## NbVB2 [Amm2]
PET-OMat-S (machine-learned potential) results
atomic volume: 10.4 Å³ per atom

## monoclinic InNbO4, (001) in-plane biaxial strain of -2%
PET-MAD-S 1.6 (machine-learned potential) results
strain energy Es: 8.466 meV atom⁻¹
average in-plane normal stress (+ tensile, − compressive): -5.763 GPa

## Heusler VNi2Al
DFT-PBEsol results
D(E) averaged from about 0.2 eV below to about 0.2 eV above EF: 0.959 states/eV per atom
⟨vF⟩: 2.304 10⁵ m/s
GH: 61.14 GPa
Hill-averaged Young's modulus: 166.4 GPa
C11: 227.4 GPa
C12: 185.4 GPa

## hexagonal C40 TiSi2
r²SCAN+SOC results
D(E) averaged from about 0.2 eV below to about 0.2 eV above EF: 0.368 states/eV per atom

## Mg2NaAlSe4 [I-42m], with the lattice vectors of Mg2AgAlSe4
DFT-PBEsol results
incompressibility: 53 GPa

## V3Rh [Pm-3n]
DFT-PBEsol results
ΔEf: -0.34 eV per atom

## ZnAsP [I212121]
PBEsol+D3 results
hole eff. mass (directional harmonic avg.): 0.209 m_0

## Hf4MoGa [P4/mcc]
SevenNet-0 (machine-learned potential) results
incompressibility: 108 GPa

## Rb5RhSO2 [P4/mmm]
DFT-r2SCAN results
remark: doubtful
hole eff. mass (directional harmonic avg.): 3.560 m_0

## Cd5HgSSe5 [P3m1]
DFT-r2SCAN results
theoretical density: 5.782 g/cm³
mean nearest-neighbour distance: 2.631 Å
length of lattice vector a: 4.320 Å
c: 21.14 Å
mean distance between the mercury site and the 4 closest atoms: 2.628 Å

## FeCo4Pd2Pt3 [Pmm2], at 5 GPa
DFT-PBEsol results
length of lattice vector a: 2.634 Å
unit-cell edge length b: 3.646 Å
c: 13.19 Å
theoretical density: 14.29 g/cm³
mean nearest-neighbour distance: 2.599 Å
shortest bond length from Fe to its first coordination sphere: 2.614 Å

## MgCd2HgSTe3 [Pm]
DFT-r2SCAN results
mean first-shell distance ⟨R⟩ for the Cd site: 2.748 Å

## Ag2CuSn2 [I4mm]
DFT-PBEsol results
D(E) averaged from about 0.2 eV below to about 0.2 eV above EF: 0.329 states/eV per atom

## LiAgVF6 [P312], with the lattice vectors of NaLiVF6
DFT-r2SCAN results
magnetic moment: 0.11 μ_B/atom

## PtCu3Al6 [P3m1]
PBEsol+SOC results
D(E) averaged from about 0.2 eV below to about 0.2 eV above EF: 0.285 states/eV per atom

## Mg2Hg2SSe3 [R3m], -1.5% uniaxial strain along [1-100]
DFT-r2SCAN results
strain energy Es: 0.842 meV atom⁻¹
uniaxial stress (+ tensile, − compressive): -0.640 GPa

## Al6Si5 [R-3c], uniaxially strained by +1% along [0001]
DFT-HSE06 results
computed band gap Eg: 0.95 eV

## NaNbO3 [P4mm], +1.8% shear strain between [001] and [110]
SevenNet-0 (machine-learned potential) results
strain energy Es: 0.536 meV atom⁻¹
stress in shear: 0.736 GPa

## NaZnBiSb [I4/mmm]
PET-OMat-S (machine-learned potential) results
C44: 2.23 GPa
Poisson's ratio (Hill): 0.354
polycrystalline longitudinal elastic wave velocity vl: 2.317 km/s
transverse sound velocity vt of the polycrystalline aggregate: 1.101 km/s
θD from the mean sound velocity: 121.4 K

## C10H10Br2N2Pd [C2/m]
rev-vdW-DF2 results
remark: doubtful: it includes the strain energy of another functional's geometry
ΔEf: -0.11 eV per atom

## Ir5NiSe8 [F-43m]
MACE-MPA-0 (machine-learned potential) results
ΔEf: -0.24 eV per atom

## GaInS2 [R-3m]
DFT-r2SCAN results
ΔEf: -0.51 eV per atom

## V3ReS6Se2 [Imm2], with the lattice vectors of Ta3ReS6Se2
HSE06+D3(BJ) results
magnetic moment: 0.19 μ_B/atom

## EuCuSF [P4/nmm], +2% axial strain along [001] at fixed cross-section
PET-OMat-S (machine-learned potential) results
strain energy Es: 1.874 meV atom⁻¹
uniaxial stress (+ tensile, − compressive): 1.813 GPa